monoclinic HfO2 (P21/c, #14), point defect As_O, on the O site with 4 Hf neighbours at a mean 2.20 Å, net spin 0 μB at charge +5 and 1 μB at charge +4, in a metastable form at charge +5 / HISS (remark: it has rearranged away from the named sites; one charge is never the lowest (negative U); an unsure charge correction; such barriers missed their lab check, and real ones can be far lower) / Marcus capture barrier (electron capture at charge +5): 0.42 eV